DFT results

Task: estimate the PBEsol result for V2Zr2C3N (R-3m).
Answer: E_form -0.77 eV atom⁻¹

Q: What does PBE give for HfW2CrN2 (P4mm) (remark: doubtful: it includes the strain energy of another functional's geometry)?
A: The E_form is -0.56 eV atom⁻¹.

Q: What does SevenNet-0 (machine-learned potential) give for Ba2ZnS3 (P-6)?
A: The E_form is -1.49 eV atom⁻¹.

Task: estimate the PET-MAD-S 1.6 (machine-learned potential) result for Ga3Nb3N8 (Pm).
Answer: E_form -0.76 eV atom⁻¹

Q: What does PET-OMat-S (machine-learned potential) give for CaMn2Te3 (P-3m1) (remark: not the ground state)?
A: The E_form is -0.56 eV atom⁻¹.

Q: What does PBEsol give for cobalt disilicide (I4/mmm)?
A: The E_form is -0.22 eV atom⁻¹.
Experimentally, CoSi2 (CaF2 type, Fm-3m) has a formation enthalpy of -23.6 kcal/mol, or -0.341 eV/atom (298 K).

Task: estimate the SCAN result for zirconium diselenide (I4_1/amd) (remark: doubtful: it includes the strain energy of another functional's geometry).
Answer: E_form -1.40 eV atom⁻¹

Q: What does PBE give for HfMoN2 (P-6m2)?
A: The E_form is -0.84 eV atom⁻¹.

Task: estimate the rSCAN result for FePtMn2 (F-43m) (remark: doubtful: it includes the strain energy of another functional's geometry).
Answer: E_form -0.11 eV atom⁻¹

Q: What does PBE+D3 give for GaAlAsSb (Pmm2)?
A: The E_form is -0.27 eV atom⁻¹.

Task: estimate the PBE result for Pt6InSb (P4/mmm).
Answer: E_form -0.29 eV atom⁻¹

Q: What does PBEsol give for Ga2Al2SnO8 (C2/m)?
A: The E_form is -2.30 eV atom⁻¹.